Computed values

Q: What does r²SCANh give for Mg4TiN4 (P-1)?
A: The calculated least direct gap is 3.01 eV, the density is 3.15 g/cm³ and the energy above competing phases is 35 meV/atom.

Q: What does r²SCAN give for LiNbO3-type FeScO3 (R3c)?
A: The density is 4.57 g/cm³, the energy above competing phases is 37 meV/atom and the cohesive energy is 6.18 eV/atom.